compound & symmetry & case & functional & result \\
\hline
RuPC & Pmm2, no. 25 & - & DFT-PBEsol & mean density of states in a window of roughly ±0.2 eV centred on EF 0.459 states/eV per atom \\
Hf2Zr2NbN5 & I4/mmm, no. 139 & +2% (110) biaxial strain, out-of-plane dimension fixed & DFT-PBE & mean density of states in a window of roughly ±0.2 eV centred on EF 0.325 states/eV per atom; strain-induced change in total energy 18.04 meV per atom; mean in-plane stress σ∥ (positive = tensile) 11.87 GPa \\